DFT results

| Formula | System | Method | Remark | Energy difference between substitutional Au and the most stable state of Au there [eV] | Energy difference between the substitutional Au–vacancy pair on Rh sites and the most stable state of Au there [eV] |
|---|---|---|---|---|---|
| interphase-boundary diffusion of Au along coincidence-matched Rh(111)/Al-terminated α-Al<sub>2</sub>O<sub>3</sub>(0001) | matched at 3:1 surface cells, rotated by 30°, Al2O3 strained by -2.2% and -2.2% | RPBE | the same calculation in r2SCAN missed its lab check; an idealized interface; the cell's two interfaces act on each other across the thin layer | 0.00 | 0.69 |